First-principles data

Within r²SCAN+D3(BJ), Bi₆S₂Se₂Te₅ (space group C2/m) is found to have an average volume per atom of 32 Å3/atom.
Within SCAN, ordered Ga₀.₅Al₀.₅N (space group R3m) (under biaxial strain of +1% in the (0001) plane) is found to have an average volume per atom of 11 Å3/atom.
Within AM05, LiIn3 (space group I4/mmm) is found to have an average volume per atom of 23 Å3/atom.
CaRuNiGa₂ (space group I4̄m2) was studied in r²SCAN+rVV10, where its average volume per atom equals 17 Å3/atom.
TaNb₂C₂ (space group R3̄m) was studied in r²SCAN+D3(BJ)+SOC, where its average volume per atom equals 13 Å3/atom.
Sc2GeC (space group R3m) was studied in DFT (LDA), where its average volume per atom equals 16 Å3/atom.
RbLi₂OCl (space group P4/mmm) was studied in DFT (LDA), where its average volume per atom equals 18 Å3/atom.
Within DFT (LDA), Mo₃Ru (space group Immm) is found to have an average volume per atom of 15 Å3/atom.